First-principles data

compound & symmetry & system & method & remark & result \\
\hline
CrCo₅Ga₄ & P4/mmm & - & r²SCAN & doubtful: it includes the strain energy of another functional's geometry & formation enthalpy -0.13 eV/atom \\
TiMoMn₄ & F4̄3m & iron-for-manganese substitution (Fe_Mn), substitution level 1/16 & GGA-PBEsol & - & substitution energy E_sub 0.02 eV \\